First-principles data

When ScPb2SbO6 in Imm2 (-2.4% biaxial strain in the (100) plane) is calculated with GLLB-SC, the harmonic average of the effective mass of holes over crystal directions is 0.735 m₀.

We ran GFN1-xTB (tight binding) on W₂Mo₂SSe₇ in P3m1 (under biaxial strain of -1.6% in the (0001) plane) and found that its cell volume per atom is 18 Å³/atom.